amorphous In-Zn-O with In:Zn = 1:2, O atom (bonded to 2 In and 2 Zn; 3.94 Å from the defect) (the lower in coupling of 2 such) at an O vacancy holding two H (charge +2; as one H on metal and a hydroxyl; the missing O was bonded to 2 In and 2 Zn; nearest metals In at 2.1 Å, Zn at 2.1 Å, Zn at 2.4 Å, In at 2.8 Å and Zn at 3.0 Å); r²SCAN (remark: such values missed their lab check; a learned potential made the glass); ¹⁷O quadrupole coupling C_Q (eQV_zz/h): -2.33 MHz; electric field gradient asymmetry parameter: 0.72
HfO$_2$:(Sr,Mo) in the polar Pca2₁ phase, on 6.25% and 6.25% of cation sites respectively, stress-free, one quasi-random Hf28Sr2Mo2O64 cell, lowest unconstrained path found for polarization reversal in 32 formula units; GGA-PBEsol (remark: not checked against measurements; the saddle is unconfirmed); energy barrier for polarization reversal: 14.9 meV per formula unit
the gas-phase reaction CoCp2 + Si(OCH3)(OSiH3)3 → Co(CH3O)Cp + Si(OSiH3)3(cyclo[CHCHCHCHCH]), second reactant: a molecular model of a methoxy group; surface modeled: silica; ωB97M-V//ωB97X-D3(BJ) (remark: not checked against measurements); ΔH of reaction at 298 K: 172.9 kJ/mol; Δ$_r$G(100 °C, 1 bar): 165.0 kJ/mol; Δ$_r$G(200 °C, 1 bar): 162.5 kJ/mol; Δ$_r$G(300 °C, 1 bar): 159.9 kJ/mol; Δ$_r$G(400 °C, 1 bar): 157.2 kJ/mol
diantimony tritelluride, primary Sb recoil, tetradymite structure, bonded to 6 Te, 140-atom cell at 0 K, at r2SCAN+rVV10's lattice, kicked about 3° off [000-1], 49° from pointing at a bonded neighbour, on a line that passes 2.3 Å from the Sb atom 4.0 Å ahead; r2SCAN molecular dynamics; peak kinetic energy of the most energetic secondary recoil for a primary recoil of 4.8 eV: 0.5 eV; peak kinetic energy of the most energetic secondary recoil for a primary recoil of 5.26 eV: 0.5 eV; peak kinetic energy of the most energetic secondary recoil for a primary recoil of 5.76 eV: 0.6 eV; peak kinetic energy of the most energetic secondary recoil for a primary recoil of 6.91 eV: 0.6 eV
germanium, complex of a substitutional Al impurity and a substitutional As impurity, in its lowest form at each charge; HSE; formation energy relative to the unstrained crystal at -1.5% hydrostatic volume strain, defect charge 0: 18 meV; formation energy relative to the unstrained crystal at +1.5% hydrostatic volume strain, defect charge 0: -18 meV; formation energy shift for q = 0 under -2% in-plane biaxial strain on (001), energetically preferred orientation: 26 meV; formation energy shift for q = 0 under +2% in-plane biaxial strain on (001), energetically preferred orientation: -35 meV; change in defect formation energy at -1% strain under uniaxial stress along [110] for charge state 0, most favorable orientation: 5 meV; change in defect formation energy at +1% strain under uniaxial stress along [110] for charge state 0, most favorable orientation: -10 meV
α-cristobalite SiO2(101) with 4.9 single silanols per nm², O atom (in CHNiO2; bonded to C and Ni; one of 2 alike) of the adsorbed product of the step O-Ni(C5H5)* + HCOOH → O-Ni(O2CH)* + CpH (earlier: NiCp2 binds at O-H and loses Cp as CpH), coverage 0.61 per nm²; PBEsol ΔSCF on r2SCAN+rVV10 geometries (remark: its lab check passed, but had no case like this; the product may have lower forms); O 1s core ionization energy (relative to the vacuum level of the surface with no adsorbate, calibrated using one experimental peak): 538.04 eV; binding energy offset of the oxygen 1s photoemission peak from the substrate's own peak: 0.10 eV
sapphire (aluminum(III) oxide), complex of a Ga substitutional on Al and a La substitutional on Al, in its lowest form at each charge; r²SCAN (remark: its two charges lie on unlike sites or axes; not checked against measurements); transition level (0/2-) above E$_v$: 6.50 eV; pressure coefficient of ε(0/-2) − E$_V$: 35 meV/GPa; pressure coefficient of the (0/-2) transition level relative to the conduction band, as depth below the CBM: 15 meV/GPa
amorphous Zr2Al2O7, reaction Al-O + HCl → Al-Cl + H-O of one molecule with one Al-O bond, at one 2.08 Å bond picked as typical, with the attacked Al bonded to 5 O, and the leaving O to 2 Al and 2 Zr at angles of 91°, 94° and 109° to the bond; PBE0-D3(BJ) on r2SCAN+rVV10 geometries (remark: a learned potential made the glass; the molecule falls apart with no barrier); calculated zone-center band gap of the reacted supercell: 6.33 eV
gaseous MoCl2(CO)2, name: dicarbonyldichloromolybdenum; binary-encounter-Bethe (BEB) theory on G0W0 levels//ωB97X-D3(BJ) (remark: not checked against measurements); maximum total EI cross section: 17.9 Å²; electron energy at the peak of the ionisation cross section: 76 eV
amorphous In-Zn-O with In:Zn = 1:3, Zn atom (bonded to 4 O; 2.30 Å from the defect) at an O vacancy holding one H (charge -1; as H on metal; the missing O was bonded to 1 In and 3 Zn; nearest metals Zn at 1.3 Å, In at 2.0 Å, Zn at 2.1 Å, Zn at 2.3 Å and Zn at 3.1 Å); r²SCAN (remark: such values missed their lab check; a learned potential made the glass; it may ionize in a larger cell; metals trap two of the electrons, and in HSE06 such forms are almost never as stable as charge +1); ⁶⁷Zn C_Q: 25.5 MHz; electric field gradient asymmetry parameter: 0.65
bare TiN(100) surface, B atom (bonded to 3 C, and to N of the surface) of intact adsorbed BMe3, coverage 0.86 per nm²; r2SCAN ΔSCF on r2SCAN+rVV10 geometries (remark: its lab check passed, but had no case like this; the hole is probably overscreened in this small cell); binding energy of the B 1s photoemission line (zero at the Fermi level, calibrated using one measured line): 190.12 eV
Si0.5Ge0.5(100)-(2×1), with one Cl on each dimer atom, C atom (in C4H10AlO; bonded to 3 H and Al) of reacted AlMe2(OiPr) (split into C4H10AlClO (with Cl from the slab, with no bond to the surface) and CH3 (on Ge)), coverage 0.82 per nm²; r2SCAN ΔSCF on r2SCAN+rVV10 geometries (remark: its lab check passed, but had no case like this; one random arrangement of the alloy; other products may be lower); C 1s core ionization energy (relative to the vacuum level of the surface with no adsorbate, calibrated using one experimental peak): 289.09 eV